First-principles data

HSE06@PBE run on hydrophilite (CaCl₂), (010) slab, 9.6 Å film finished: computed smallest direct gap = 6.781 eV [lab value: bulk CaCl2 (Pnnm): band gap 10.5 eV (single crystal, XPS and quantum yield)]
DFT-PBE run on Al₃NiPd(112̄0) in P3m1, No. 156, 8.1 Å film finished: vacuum work function = 4.4 eV